Task: estimate the r²SCAN+D3(BJ)-ATM result for YSc3In2N6 (C2).
Answer: E_form -1.42 eV/atom

Q: What does r2SCAN give for In4Bi3SbO8 (R-3m)?
A: The E_form is -1.34 eV/atom.

Task: estimate the PET-OMat-S (machine-learned potential) result for a two-dimensional (2D) nanosheet of TiSn2S6 (P-31m) (layer number N = 1) (remark: doubtful: it includes the strain energy of another functional's geometry).
Answer: E_form -0.62 eV/atom

Q: What does MACE-MPA-0 (machine-learned potential) give for CoNiCuAl3 (P4mm)?
A: The E_form is -0.49 eV/atom.

Q: What does PET-OMat-S (machine-learned potential) give for InBiSe2 (R3m)?
A: The E_form is -0.37 eV/atom.

Q: What does PBEsol give for MgV4S8 (F-43m)?
A: The E_form is -1.03 eV/atom.

Q: What does r²SCAN+SOC give for Sc2Ru3Al (Cmmm) (remark: doubtful: it includes the strain energy of another functional's geometry)?
A: The E_form is -0.61 eV/atom.

Task: estimate the PBEsol result for Ca3YZr2N6 (C2/m).
Answer: E_form -1.49 eV/atom

Q: What does HSE06 give for IrCu3 (P63/mmc) (remark: doubtful: it includes the strain energy of another functional's geometry)?
A: The E_form is 0.20 eV/atom.

Task: estimate the r2SCAN result for Zn2HgBiI3 (Pm).
Answer: E_form -0.44 eV/atom

Q: What does SOGGA11 give for Mn2Co21B6 (Fm-3m) (remark: doubtful: it includes the strain energy of another functional's geometry)?
A: The E_form is -0.14 eV/atom.

Q: What does MACE-MPA-0 (machine-learned potential) give for Ga2Al3BSb6 (Cm)?
A: The E_form is -0.01 eV/atom.

Q: What does LDA give for Bi2Al4O9 (Pbam) (remark: doubtful: it includes the strain energy of another functional's geometry)?
A: The E_form is -2.76 eV/atom.

Task: estimate the r2SCAN result for FeCo4Al5 (P4/mmm).
Answer: E_form -0.47 eV/atom

Q: What does TM give for PdAg4Sn (C2/m) (remark: doubtful: it includes the strain energy of another functional's geometry)?
A: The E_form is -0.13 eV/atom.

Task: estimate the BEEF-vdW result for Nb5WPtAl (Pmm2).
Answer: E_form -0.24 eV/atom